[BLYP] SnC₃ (P-4m2, no. 115): volume = 11 Å³ per atom
[PBEsol] SnGe₂SiO₈ (P2/m, no. 10), (001) plane strained biaxially by +1%: energy relative to the unstrained cell = 1.938 meV/atom, mean in-plane stress, positive in tension = 3.464 GPa